DFT results

trigonal Mn(N₃)₂ (manganese(II) azide) in P3̄m1 / DFT (PBE) / ΔH_f 0.50 eV/atom [measured: Mn(N3)2 (phase not stated): formation enthalpy 92.2 kcal/mol (298 K)]
cubic Cr1 F7 Li4 in F4̄3m / r²SCAN+U / ΔH_f -3.12 eV/atom
monoclinic Br1 F5 Pb1 Sn2 in Cm / r²SCAN+rVV10 / ΔH_f -2.25 eV/atom
orthorhombic F6 Np1 Tl2 in Cmcm / r2SCAN meta-GGA / ΔH_f -3.11 eV/atom